We ran r²SCAN on Mg₆Zn₂N (space group No. 225) and found that its crystal density is 3.087 g/cm³, its mean nearest-neighbor separation is 2.312 Å, its unit cell dimension a is 8.551 Å and its mean first-shell distance at the Mg site is 2.109 Å. When CdHgZn₂Se₄ (space group No. 156) (strained +2.25% in shear between [112̄0] and [11̄00]) is calculated with Stillinger-Weber (force field) (remark: without LO-TO splitting), the highest-frequency Γ mode without LO–TO splitting is 322 cm-1.